Computed values

Calculations on Ti$_{7}$In$_{4}$ in R-3m, No. 166 ([0001] axis strained uniaxially by +1%) with PBEsol (remark: doubtful) yield a maximum atom-resolved spin moment of 0.337 μ_B.
Calculations on CuIn$_{4}$GaO$_{8}$ in F-43m, No. 216 with PBEsol yield a maximum atom-resolved spin moment of 0.255 μ_B.
With rev-vdW-DF2, we obtain for manganese selenide (MnSe) in P-3m1, No. 164 (biaxially strained by +2% in the (0001) plane) (remark: doubtful: it relaxed to a cell whose proportions differ from the given one's by over 8%) a maximum atom-resolved spin moment of 3.754 μ_B, a median photon energy of the optical transitions of 3.075 eV, an E$_{strain}$ of 4.119 meV/atom and a mean in-plane normal stress in the tension-positive convention of 1.497 GPa.
Calculations on V$_{2}$AgO$_{6}$ in P-1, No. 2 (at 4 gigapascals) with r2SCAN yield a maximum atom-resolved spin moment of 0.094 μ_B.